amorphous InGaZnO4 (cooled at 270 K/ps), O atom (neighbours Zn at 1.92 Å (which has 4 O), Ga at 1.99 Å (5 O), In at 2.05 Å (4 O), Zn at 2.14 Å (5 O); 1.76 Å from the defect) at an O vacancy (charge +2; the missing O was bonded to 2 In and 2 Zn; nearest metals Zn at 1.6 Å, Zn at 1.9 Å, In at 2.5 Å, In at 2.6 Å and Ga at 3.0 Å) by LAK with a full core hole on r²SCAN geometries (remark: such values missed their lab check; a learned potential made the glass; includes a lasting rearrangement of the glass) -> O K-edge XAS onset shift vs. the same atom in the defect-free structure -0.48 eV, O K-edge absorption centroid shift relative to the same atom without the defect 0.24 eV